Simulation summary

ZrTiSnSe6 (P3m1), +1% uniaxial strain along [0001]; r2SCAN+D3(BJ); strain energy Es 0.244 meV/atom; uniaxial stress (+ tensile, − compressive) 0.320 GPa
Sr3Ti2ZrO9 (P-3m1, No. 164), +2.4% biaxial (0001) strain at constant perpendicular cell length; PET-OMAD-S+D3(BJ) (machine-learned potential); strain energy Es 17.35 meV/atom; average in-plane normal stress (+ tensile, − compressive) 8.966 GPa
HfSn3S3Se5 (P3m1), +1.5% uniaxial strain along [11-20]; SevenNet-0+D3(BJ) (machine-learned potential); strain energy Es 1.258 meV/atom; uniaxial stress (+ tensile, − compressive) 1.116 GPa
chalcopyrite CuAlS2 (I-42d), +2% uniaxial strain along [001]; r²SCAN; strain energy Es 1.537 meV/atom; uniaxial stress (+ tensile, − compressive) 1.373 GPa
gallium(III) antimonide-I, biaxially strained by +1% in the (001) plane; r²SCAN; strain energy Es 1.623 meV/atom; average in-plane normal stress (+ tensile, − compressive) 0.890 GPa
PdSiS3 (C2/m, No. 12), -1.5% uniaxial strain parallel to [010]; DFT-LDA; strain energy Es 1.904 meV/atom; uniaxial stress (+ tensile, − compressive) -2.118 GPa
B11 TiAg, strained +2.4% in shear between [100] and [001]; MACE-MPA-0 (machine-learned potential); strain energy Es 1.715 meV/atom; shear stress σs 1.300 GPa
ordered ZnSe0.5Te0.5 (P-4m2, No. 115), +0.5% uniaxial strain parallel to [001]; DFT-LDA; strain energy Es 0.048 meV/atom; uniaxial stress (+ tensile, − compressive) 0.244 GPa
ordered Sn0.1Ge0.3Si0.6 (R3m, No. 160), biaxially strained by -1.2% in the (0001) plane; MACE-MPA-0 (machine-learned potential); strain energy Es 3.118 meV/atom; average in-plane normal stress (+ tensile, − compressive) -1.868 GPa
ordered ZnSn0.5Ge0.5N2 (I-4, No. 82), -1% uniaxial strain parallel to [001]; GGA-PBEsol; strain energy Es 0.485 meV/atom; uniaxial stress (+ tensile, − compressive) -1.242 GPa
rhombohedral perovskite lanthanum gallium oxide, +2.4% uniaxial strain parallel to [1-100]; r²SCAN; strain energy Es 4.984 meV/atom; uniaxial stress (+ tensile, − compressive) 5.631 GPa
CdI2-type stannic selenide, +0.75% uniaxial strain parallel to [1-100]; rVV10; strain energy Es 0.355 meV/atom; uniaxial stress (+ tensile, − compressive) 0.561 GPa
sphalerite-type cadmium(II) telluride, strained +2.25% in shear between [110] and [001]; GGA-PBEsol; strain energy Es 1.070 meV/atom; shear stress σs 0.444 GPa
Sr2Ag2AsPO8 (Amm2, No. 38), +2% axial strain along [010] at fixed cross-section; GGA-PBEsol; strain energy Es 2.330 meV/atom; uniaxial stress (+ tensile, − compressive) 2.541 GPa
Na2LaBiTeS3 (Pm, No. 6), +1% axial strain along [001] at fixed cross-section; r²SCAN; strain energy Es 0.610 meV/atom; uniaxial stress (+ tensile, − compressive) 0.722 GPa
α-quartz silicon(IV) oxide (P3221, No. 154), +1% uniaxial strain parallel to [0001]; DFT-LDA; strain energy Es 0.193 meV/atom; uniaxial stress (+ tensile, − compressive) 0.992 GPa